Simulation summary

Within HSE06 hybrid DFT, Al on Si's site next to Se on Si's site in diamond cubic Si [Fd-3m] (in its lowest form at each charge) is found to have a relaxation volume ΔV_rel of the 0 charge state of 8.6 Å3, a strain derivative of the formation energy in charge state 0 under tensile biaxial strain in the (001) plane of -66 meV/%, a dE_f/dε for uniaxial stress ∥ [110] (ε > 0 in tension, q = 0, min. over orientations) of -49 meV/% and a strain derivative of the defect formation energy for uniaxial stress along [110] (tensile strain positive), charge state 0, maximum over defect orientations of -13 meV/%.
Within r²SCAN+rVV10 on rev-vdW-DF2 geometries, an ordered monolayer of the thiol C6HF5S (R-SH → RS* + ½ H2, R = pentafluorophenyl) on (0001) face of bare ruthenium (3.17 × 10¹⁴ molecules/cm², 2 per cell) (remark: not checked against measurements; a ring has leant over, and binds through its carbons) is found to have an energy change per molecule on reaction of the gas with the uncoated surface (negative if energy is released) of -2.92 eV.
the first transition state in the aqueous cleavage of the Si-O bond of Si(CH3)(OH)2-OSiH3 (a cluster model of a low-k organosilicate) by HF2⁻ (6 further explicit waters, etchant at 1 mol/L, associative path; at this point: Si-F forms) was studied in ωB97M-V/SMD//B3LYP-D4, where its Si-O Wiberg bond order (bond to the leaving group) equals 0.65, its central Si atomic charge (IAO) equals 1.81 e, its partial charge on the leaving oxygen from intrinsic atomic orbital analysis equals -1.03 e and its Wiberg bond index (WBI) for the incipient Si–F bond equals 0.19.
an Ga atom occupying an W site in amorphous W4N (mean across local environments, one per site) was studied in r2SCAN meta-GGA (remark: not checked against measurements; a learned potential made the glass; sites were chosen for an easy hop of the host's atom), where its binding energy to a neighboring W vacancy (positive = attractive) equals 0.27 eV.
SiH2CH3(ads) on NiSi2(111) (Si-term., 5.2 CH2CHCH2/nm² preadsorbed) (lateral cell area: 1.15 nm²) was studied in RPBE//rev-vdW-DF2 (remark: the same calculation in rev-vdW-DF2 missed its lab check on clean surfaces; the surface itself rearranges; the layer has a lower arrangement that the search missed; the search may have missed a lower arrangement of the layer), where its formation energy relative to CH4(g), SiH4(g) and H2(g) equals 1.46 eV and its adsorption energy relative to that on the clean surface (positive = destabilized) equals 1.39 eV.
Within r²SCAN on HSE06 geometries, copper at the hafnium position (Cu_Hf) in hafnon (hafnium(IV) silicate) (charge -2, spin 1/2, about C2v symmetry, nucleus: Si with 4 O at 1.61 to 1.64 Å, 3.58 Å from the atom with the most spin, mean of 2 alike) is found to have a net unpaired spin inside the atomic Voronoi polyhedron of 0.002 electrons.
The reaction F* + H* → HF(g) (recombinative desorption) at an adatom and the nearest rest atom (Si-F and Ge-H) on otherwise clean Si(111)-(2×2) with adatoms (lateral cell area of 1.54 nm²) was studied in r²SCAN+rVV10 (remark: not checked against measurements), where its energy change of reaction, final state = separated products equals 2.51 eV, its surface reaction energy excluding product desorption equals 2.16 eV and its E_des of the gaseous product equals 0.35 eV.
Within HSE06 hybrid DFT, a defect pair of fluorine at the oxygen position and the fluorine interstitial (F_O–F_i) in indium gallium zinc oxide (InGaZnO4) [P2/m] (cations ordered, O site, first shell of 2 Ga + 2 Zn with mean distance 1.99 Å, m_tot = 2 μB at q = +2 and 1 μB at q = +1, metastable (not lowest-energy) state at q = +1) (remark: such values missed their lab check) is found to have an accepting-mode phonon energy ħΩ for charge state +2, along the +2/+1 configuration coordinate of 27 meV, an E(q = +1, Req of q = +2) − E(q = +1, Req of q = +1) of 1.22 eV, a Huang–Rhys factor in charge state +1, starting from the geometry of charge state +2 of 38, an accepting-mode phonon energy ħΩ for charge state +1, along the +2/+1 configuration coordinate of 28 meV and a spectral width of the emission at T = 0 K (e⁻ capture, initial q = +2) of 0.49 eV.
the reaction Ir(C2H4)2(acac)* → Ir(CH3C(O)CC(CH3)O)(C2H4)2* + H* on Ir(211) precovered with 2.2 Si per nm² (1.82 nm² cell, acac: acetylacetonate) was studied in harmonic transition-state theory on r²SCAN+rVV10//rev-vdW-DF2 (remark: the same calculation in rev-vdW-DF2 missed its lab check on clean surfaces' barriers; an adsorbed state may be short-lived; may be too fast, as any rise to the separated fragments isn't counted), where its decadic logarithm of the forward rate coefficient in s⁻¹ at 200 °C equals 8.6, its decadic logarithm of the forward rate coefficient in s⁻¹ at 300 °C equals 9.4 and its decadic logarithm of the forward rate coefficient in s⁻¹ at 400 °C equals 10.0.
subsurface interstitial S under the Al-terminated Al3Ti(110) surface (1.4 S atoms/nm², most stable site 2.15 to 5 Å deep) was studied in r²SCAN+rVV10 on rescaled rev-vdW-DF2 geometries (remark: the same calculation in rev-vdW-DF2 missed its lab check on pure metals; metastable, as a structure with a displaced host atom lies over 1 eV lower), where its S incorporation energy referenced to gaseous H2S minus H2 (negative means exothermic) equals 2.09 eV and its energy relative to the adsorbed state S* equals 4.19 eV.
Within r2SCAN meta-GGA, Hf impurity at the Sigma 3 (111) symmetric tilt boundary about [1-10] in bcc Mo (Mo substitutional site, 1.9 Å off the boundary plane, 1 solute/0.69 nm²) (remark: this method missed its lab check) is found to have a segregation energy ΔE_seg from a bulk Mo substitutional site (negative if bound) of -0.39 eV.
Within rev-vdW-DF2//r²SCAN+rVV10, the ligand transfer F* + Al(C2H5)3 → C2H5* + AlF(C2H5)2, which hands C2H5 to a top Sc atom (originally bonded to 5 F) on fivefold-coordinated site on ScF3(100) (A = 1.62 nm² per surface cell) (remark: r2SCAN+rVV10 missed its lab check on barriers; no saddle was found; the product has a lower form) is found to have an Ea from the adsorbed state of 2.89 eV.
Within HSE06-D3(BJ)//r²SCAN+rVV10, the reaction GaCl3(g) → GaCl2* + Cl* (dissociative adsorption; GaCl2 goes to the As atom and Cl to the Ga atom) at two bonded surface atoms (bare Ga and bare As) on adsorbate-free GaAs(110) (lateral cell area of 1.35 nm²) (remark: not checked against measurements) is found to have an adsorption energy before reaction (negative if bound) of -2.49 eV and a reaction energy relative to the separated reactants of -2.03 eV.
A hydroxyl's H at interstitial H (charge -1; with two electrons trapped on metals) in a-InGaO (In:Ga = 2:1) was studied in r2SCAN meta-GGA (remark: such values missed their lab check, which had only other elements; a learned potential made the glass; most sites may ionize in a larger cell; some sites aren't minima in HSE06; some sites include a lasting rearrangement of the glass; most sites are probably less stable than at charge +1), where its ²H NQCC magnitude abs(C_Q), averaged over the 14 sites where its O is bonded to 3 In equals 0.236 MHz and its site-averaged ²H NMR quadrupolar coupling magnitude C_Q (4 sites whose oxygen is bonded to 1 indium and 1 gallium neighbours) equals 0.246 MHz.
Within r2SCAN meta-GGA, an O atom (bonded to 4 Zn; 3.37 Å from the defect) at an O vacancy (charge 0; the missing O was bonded to 1 In and 3 Zn; nearest metals Zn at 1.7 Å, Zn at 1.9 Å, Zn at 2.0 Å, In at 2.6 Å and Zn at 3.1 Å) in a-InZnO (In:Zn = 1:5) (remark: not checked against measurements; a learned potential made the glass; it may ionize in a larger cell; with the core hole its sign may differ) is found to have an O 1s binding energy shift in the initial-state approximation, relative to the O mean in the pristine film of -0.40 eV and an initial-state O 1s core-level shift (CLS) from the same atom's binding energy in the pristine structure of -0.18 eV.
A C atom (bonded to 3 H and C; one of 3 alike) of intact adsorbed (2,4-dimethylpentadienyl)(ethylcyclopentadienyl)ruthenium on dehydrated a-SiO2 (strained, exposed Si sites, 1.4 free OH nm⁻²) (adsorbate coverage of 0.69 per nm²) was studied in PBEsol ΔSCF on r²SCAN+rVV10 geometries (remark: not checked against measurements; one small patch, and a learned potential made the glass; the surface is metastable, as it has a lower form), where its core-level C 1s binding-energy shift (relative to C bonded to 3 H and C in gaseous Ru(EtCp)(dmpd), C-C 1.50 Å) equals 0.98 eV.
Within r²SCAN on r²SCAN+rVV10 geometries, a Mo atom (bonded to 6 C) of intact adsorbed Mo(CO)6 on hydroxylated wurtzite ZnO(0001) with a bridging OH density of 5.6 × 10¹⁴ cm⁻² (adsorbate coverage of 0.92 per nm²) (remark: the slab has an unscreened polarization field; a bond of the surface opens) is found to have a ground-state Bader charge of Mo of 1.39 e, a QTAIM charge of Mo in the presence of the core hole, including the hole's charge of 1.08 e and a Bader electron gain ΔN of the adsorbate in response to core ionization (overestimates the transferred charge) of 0.18.
An Er atom occupying a B lattice site in Al7BN8 [No. 8] (chemically ordered alloy, elemental reservoirs (Δμi = 0 for all species)) was studied in r²SCAN with HSE06 band edges (remark: not converged with the cell's size; the guest's 4f shell is frozen; not checked against measurements), where its formation energy with the Fermi level at midgap equals -2.31 eV and its ground-state defect charge for EF − EV = Eg/2 equals 0.00 e.
The V_Hf–B complex in hafnium(IV) carbide (HfC) [Fm-3m] (B with 4 C neighbours, host C displaced off lattice sites, vacancy formation included, B from α-rhombohedral B, removed Hf referenced to the pure element) was studied in r²SCAN+rVV10 on rescaled r²SCAN geometries (remark: not checked against measurements), where its solution energy E_sol excluding zero-point energy equals 7.30 eV.
The reaction Ti* + 4 iPrOH(g) → Ti vacancy holding 4 H + Ti(OiPr)4(g) at a top Ti atom (originally bonded to 5 O) on bare rutile TiO2(110) (1.15 nm² cell) was studied in RPBE//r²SCAN+rVV10 (remark: r2SCAN+rVV10 missed its lab check on which materials etch; sensitive to the slab's thickness), where its overall reaction energy per atom removed equals -0.26 eV.
RhCl(CO) adsorbed on Rh(211) precovered with 5.6 CO per nm² (1.07 nm² cell) was studied in optB88-vdW//rev-vdW-DF2 (remark: the same calculation in rev-vdW-DF2 missed its lab check on clean surfaces; an adsorbed state may be short-lived), where its formation energy w.r.t. Rh(s) + CH4(g) + H2O(g) + HCl(g) + H2(g) equals 0.05 eV and its adsorption energy relative to that on the clean surface (positive = destabilized) equals 0.57 eV.
Within HSE06 hybrid DFT, Be on Al's site next to Ca on Al's site in wurtzite AlN [P63mc] (charge -1, spin 1/2, about C1 symmetry, nucleus: Be with 4 N at 1.79 to 1.82 Å, part of the defect, 1.79 Å from the atom with the most spin) is found to have a smallest in absolute value of the three ⁹Be principal hyperfine couplings of 2.69 MHz, an intermediate-magnitude principal ⁹Be hyperfine value of 5.15 MHz and a ⁹Be hyperfine eigenvalue with the largest magnitude of 6.07 MHz.
Within RPBE//rev-vdW-DF2, MoHCp adsorbed on Si-terminated Mo5Si3(110) (remark: the same calculation in rev-vdW-DF2 missed its lab check) is found to have an energy of formation from Mo(s), CH4(g) and H2(g) of 5.13 eV.
Within r²SCAN on HSE06 geometries, Al on Hf's site next to Si on Hf's site in monoclinic HfO2 [P21/c] (charge 0, spin 1/2, about C1 symmetry, nucleus: Hf with 7 O at 2.05 to 2.20 Å, 2.2 Å from the atom with the most spin) (remark: a lower, rearranged state exists) is found to have a net unpaired spin inside the atomic Voronoi polyhedron of -0.010 electrons.